gaseous SnCl2(OH)2, name: dichlorodihydroxotin
functional: ωB97X-D3(BJ)
Hirshfeld charge on Sn: 0.70 e
per-atom Cl Hirshfeld charge: -0.17 e
q_Hirshfeld per OH ligand: -0.18 e

amorphous In2O3, O atom (bonded to 4 In; 3.63 Å from the defect) at an O vacancy holding two H (charge +2; as one H on metal and a hydroxyl; the missing O was bonded to 4 In; nearest metals In at 2.0 Å, In at 2.3 Å, In at 2.4 Å, In at 3.0 Å and In at 3.7 Å)
functional: r²SCAN
remark: such values missed their lab check; a learned potential made the glass
¹⁷O quadrupole coupling constant (C_Q): 1.62 MHz
quadrupolar asymmetry parameter ηQ: 0.31

α-quartz SiO2 in P3221, Al on Si's site next to a vacancy of O, charge +1
functional: r²SCAN
remark: such values missed their lab check; an unsure alignment
initial-state chemical shift of the oxygen 1s binding energy for one atom 5.1 Å from the centre of the defect, referenced to the perfect lattice: 0.54 eV
silicon 2p initial-state core-level shift (CLS) in binding energy with respect to the pristine crystal, for the one atom with the lower value among 2 inequivalent types 5.2 Å from the center of the defect: 0.23 eV
silicon 2p initial-state chemical shift in binding energy, referenced to the perfect lattice and averaged over the 2 atoms in the higher-valued of 2 distinct sets lying 5.2 Å from the centre of the defect: 1.70 eV
initial-state chemical shift of the oxygen 1s binding energy for one atom 6.6 Å from the centre of the defect, referenced to the perfect lattice: 1.24 eV

cobalt disilicide in Fm-3m, no. 225, free-standing 1.84 nm thick (111) film, 18 atomic layers, Si termination top and bottom, bulk-truncated d12(Si–Co) = 0.77 Å, ordered N adatoms (8.2 nm⁻²) on the top face only
functional: PBEsol on rescaled r2SCAN geometries
remark: this method missed its lab check on elements' work functions
work function Φ averaged over both faces: 5.12 eV

a free-standing (111) film of 8 cation layers cut from monoclinic (P21/c) HfO2, bare
functional: r2SCAN+rVV10
remark: not checked against measurements
effective co-ordination number of cation layer 1, counting inwards from each face and averaging the two: 5.6
effective co-ordination number of cation layer 2, counting inwards from each face and averaging the two: 6.7
effective co-ordination number of cation layer 3, counting inwards from each face and averaging the two: 6.7
effective co-ordination number of cation layer 4, counting inwards from each face and averaging the two: 6.8

[Cd(OH)4]2- (solvent: water), tetrahedrally coordinated, S = 0 state
functional: ωB97M-V/SMD//B3LYP-D4 with no outer waters
remark: a structure keeps a stray imaginary mode
orbital energy of the HOMO: -9.198 eV
LUMO energy (may be a diffuse state): 0.818 eV
continuum solvation energy: -928.5 kJ mol⁻¹
dipole moment relative to the centre of mass: 5.36 D

monoclinic (P21/c) HfO2 with Gd on 12.5% of the cation sites and compensating vacancies on 3.12% of the O sites, clamped to the polar phase's (111) plane at +2% biaxial strain, in its own lowest orientation, one quasi-random Hf28Gd4O62 cell
functional: r2SCAN+rVV10
average Bader charge of Gd: 2.20 e
average Bader charge of Hf: 2.71 e
average Bader charge of O: -1.37 e

reaction O2* → 2 O* on Ni-terminated δ-Ni2Si(100) (axes b < a < c)
functional: harmonic transition-state theory on rev-vdW-DF2
remark: this method missed its lab check on barriers; it probably has a faster way to split
log10 of the forward rate constant in s⁻¹ at 200 °C: 12.1
log10 of the forward rate constant in s⁻¹ at 300 °C: 12.3
log10 of the forward rate constant in s⁻¹ at 400 °C: 12.4
log10 of the site-normalized backward rate constant in s⁻¹ at unit coverages, 300 °C: -18.6
base-10 logarithm of the reactive sticking coefficient at 300 °C: 0.0

gaseous TeEt2, name: diethyltellurium
functional: ωB97M-V without VV10//ωB97X-D3(BJ)
permanent dipole moment: 1.45 D

gas-phase reaction InEt3 + HF → InEt2F + C2H6
functional: ωB97M(2)//PBE0-D3(BJ)
remark: not checked against measurements
ΔH(298 K) of reaction: -126.6 kJ mol⁻¹

the gas-phase dissociative electron attachment e⁻ + TiMeF2 → TiF2⁻ + CH3
functional: ωB97M-V//ωB97X-D3(BJ)
remark: not checked against measurements
thermochemical threshold at 0 K: 1.70 eV

NiAl(110) (clean surface), Mo atom (bonded to 5 Cl, and to Ni of the surface) of intact adsorbed MoCl5, θ = 1.08 nm⁻²
functional: PBEsol ΔSCF on r2SCAN+rVV10 geometries
remark: not checked against measurements; may be in another magnetic state; about the mean of a spin-split line; less sure for a transition metal in a compound
Mo 3d5/2 binding energy plus the adsorbate-free surface's work function minus the 3d5/2 binding energy of Mo bonded to 6 C in gaseous molybdenum hexacarbonyl: -1.97 eV

SiO2 on the Si3N4 substrate, N atom (bonded to 3 Si at 1.70 to 1.71 Å; 3.3 Å from the defect's centre; 5.6 Å into the amorphous Si3N4 from the interface) at a Si dangling bond (backed by three N) (charge -1; 6.9 Å into the amorphous Si3N4 from the interface) in a stack
functional: PBEsol ΔSCF on HSE06 geometries
remark: atoms' shifts narrowly missed their lab check; one small model of the interface
ΔEB(N 1s) referenced to the average line position inside the a-Si3N4 layer without the defect: -0.72 eV
initial-state term of the N 1s XPS chemical shift, measured from the mean peak position within the amorphous Si3N4 layer of the model without the defect: -0.84 eV
N 1s binding energy shift arising from final-state effects, relative to the average line inside the amorphous Si3N4 in the absence of the defect: 0.12 eV

bare Ru(0001), trimethylaluminium adsorbed on a full inhibitor layer of bis(dimethylamino)dimethylsilane (bound by SiMe2(NMe2)2 → SiC6H17N2* + ½ H2; 1.9 per nm²), 1.57 nm² cell
functional: transition-state theory on optB88-vdW//r2SCAN+rVV10
remark: not checked against measurements; with estimated vibrations
Arrhenius E_des for intact molecular desorption at 250 °C: 1.10 eV
common logarithm of k_des in s⁻¹ for the molecularly adsorbed species leaving intact at 150 °C: 5.4
common logarithm of k_des in s⁻¹ for the molecularly adsorbed species leaving intact at 250 °C: 7.9
common logarithm of k_des in s⁻¹ for the molecularly adsorbed species leaving intact at 350 °C: 9.6

rutile TiO2 with 2 Ga_Ti and 1 V_O per 8-f.u. cell, lowest-energy arrangement considered, 0% biaxial epitaxial strain, (001) film, space group Cm, No. 8, ideal rutile axes ordered a ≤ b
functional: r2SCAN+rVV10
remark: not checked against measurements; from finite fields, so perhaps 2-3% low
ε∞,aa: 5.36
bb component of the electronic dielectric tensor: 5.36
clamped-ion dielectric constant in the c direction: 6.17

diamond (carbon), V(C)-mediated B(C) diffusion, path: the lowest for long-range travel, charge -1
functional: r²SCAN
migration energy barrier: 4.31 eV

layered hexagonal (held flat) Al0.67Sc0.33N with Gd on 12.5% of the cation sites, stress-free, one quasi-random Al26Sc16Gd6N48 cell
functional: PBEsol
remark: not checked against measurements
unit-cell dimension a: 3.520 Å
c-axis lattice parameter: 4.431 Å

reaction Ni(EtCp)* + O* → Ni* + cyclo[C(CH2CH3)(O)CHCHCHCH]* on Ni(111)
functional: r2SCAN+rVV10//rev-vdW-DF2
remark: this method puts whole depositions too far uphill
reaction energy at infinite separation of the adsorbed species: 1.29 eV

SF6 adsorbed on an amorphous Si3N4 surface carrying 4.3 NH2 and 4.3 NH groups per nm², not dissociated, surface concentration 0.86E14 cm-2
functional: ωB97M-V//r2SCAN+rVV10
remark: not checked against measurements; one small patch, and a learned potential made the glass; the surface is metastable, as it has a lower form
adsorption energy E_ads (negative = exothermic): -0.31 eV

CH3NCH2 adsorbed on Si-terminated NiSi2(111)
functional: detailed balance with unit sticking on r2SCAN+rVV10//rev-vdW-DF2
remark: the same calculation in rev-vdW-DF2 missed its lab check on binding energies
log10(kd/s⁻¹) for desorption at 200 °C: 2.3
log10(kd/s⁻¹) for desorption at 300 °C: 4.9
log10(kd/s⁻¹) for desorption at 400 °C: 6.7

C54 TiSi2 in Fddd, Al on Ti's site next to a vacancy of Ti, in the lowest form on its migration path
functional: PBEsol
remark: a rival form or path lies close; not checked against measurements
V_rel: -2.0 Å³

one Nb atom on free-standing pristine monolayer 1H-WSe2
functional: r2SCAN+rVV10
remark: this method missed its lab check; a lower state that displaces an atom of the sheet isn't counted
E_bind at the most favourable binding site, free-atom reference, positive when bound: 2.14 eV
most favorable site energy measured from bulk niobium: 4.62 eV

a-InGaZnO4 model prepared by cooling at 270 K/ps, Zn atom (bonded to 4 O; to 5 O without the defect; 2.31 Å from the defect) at an O vacancy holding one H (charge +1; as H on metal; the missing O was bonded to 1 In and 3 Zn; nearest metals Zn at 1.9 Å, Zn at 1.9 Å, Zn at 2.3 Å, In at 2.4 Å and Ga at 3.6 Å)
functional: r²SCAN
remark: not checked against measurements; a learned potential made the glass; without the cell's charged background, about 0.2 eV higher per unit of positive charge; with the core hole its sign may differ
initial-state Zn 1s core-level shift (CLS) from the mean Zn binding energy in the defect-free film: 0.41 eV
defect-induced initial-state shift in the Zn 1s binding energy of the same atom: 0.78 eV

pair of neutral Ca and Hg atoms in vacuum, lowest-energy electronic solution found, vs. two non-interacting atoms
functional: scalar-relativistic PBE0
remark: not checked against measurements
interaction potential at an internuclear distance of 0.7 Å: 717.5 eV
interaction potential at an internuclear distance of 0.8 Å: 428.5 eV
interaction potential at an internuclear distance of 0.9 Å: 265.9 eV
interaction potential at an internuclear distance of 1 Å: 170.8 eV
interaction potential at an internuclear distance of 1.1 Å: 112.5 eV
interaction potential at an internuclear distance of 1.2 Å: 75.53 eV

wurtzite zinc(II) oxide in P63mc, no. 186, (N(O)–V(O)) defect complex, charge state -1, Cs symmetry
functional: PBEsol at r2SCAN's lattice
average distance between the defect N atom and 4 neighboring Zn atoms: 1.915 Å

RuAl(110) (clean surface), O atom (in C6H15O3Si; bonded to C and Si) of reacted Si(OEt)4 (split into C6H15O3Si (on Al and Ru) and C2H5O (on Al and Ru)), θ = 1.00 nm⁻²
functional: r2SCAN ΔSCF on r2SCAN+rVV10 geometries
remark: not checked against measurements; other products may be lower
initial-state part of the O 1s shift (relative to O bonded to C and Si in gaseous Si(OEt)4, after adding the adsorbate-free surface's work function): 1.29 eV

wurtzite Zn0.67Mg0.33O:Y with 8.33% cation-site substitution and 4.17% of cation sites vacant for charge compensation, zero external stress, random alloy modelled by one Zn26Mg16Y4O48 SQS, no domain walls
functional: r2SCAN+rVV10
remark: not checked against measurements
stiffness tensor element c11: 185 GPa
stiffness tensor element c12: 111 GPa
stiffness tensor element c13: 102 GPa
stiffness tensor element c33: 163 GPa
stiffness tensor element c44: 40 GPa

gas-phase dissociation GaMe2(SiMe3) → GaMe2 + SiMe3
functional: r2SCAN-D4//ωB97X-D3(BJ)
remark: not checked against measurements
bond dissociation energy D_0: 2.74 eV

Ge(100)-(2×1), with one H on each dimer atom, reaction Ge-H* + MoO2Cl2 → Ge-MoO2Cl* + HCl (ligand exchange on a hydrogen-ended surface), 1.28 nm² cell
functional: transition-state theory on RPBE//r2SCAN+rVV10
remark: not checked against measurements
log₁₀ of the rate of crossing the barrier from the gas, per free site, in s⁻¹, at p = 1 Torr and T = 100 °C: -21.5
log₁₀ of the rate of crossing the barrier from the gas, per free site, in s⁻¹, at p = 1 Torr and T = 200 °C: -16.7
log₁₀ of the rate of crossing the barrier from the gas, per free site, in s⁻¹, at p = 1 Torr and T = 300 °C: -13.5
log₁₀ of the rate of crossing the barrier from the gas, per free site, in s⁻¹, at p = 1 Torr and T = 400 °C: -11.3

the gas-phase ion-pair formation e⁻ + ZnCpMe → ZnMe⁺ + Cp⁻ + e⁻
functional: PBE0-D3(BJ)//ωB97X-D3(BJ)
remark: not checked against measurements
thermochemical threshold at 0 K: 8.55 eV

scandium-doped GaN, hexagonal BN-like polymorph with planarity enforced, 25% cation-site doping, +1% biaxial strain relative to the wurtzite phase's (0001) plane, one Ga36Sc12N48 SQS cell
functional: LDA
remark: the same calculation in HSE06 missed its lab check
theoretical band-gap energy (counting any defect levels): 2.10 eV

the gas-phase dissociative ionization e⁻ + Rh(C4H6) → Rh + 1,3-C4H6⁺ + 2 e⁻, ligand: butadiene
functional: ωB97M-V//ωB97X-D3(BJ)
remark: not checked against measurements; a ground state's spin is unsure; an atom's spin-orbit lowering may be too small
thermochemical threshold at 0 K: 10.85 eV